Calculated properties

Q: What does GLLB-SC give for cubic perovskite CsPbBr3 (uniaxial [111] strain of +0.8%)?
A: The calculated band gap is 3.0 eV.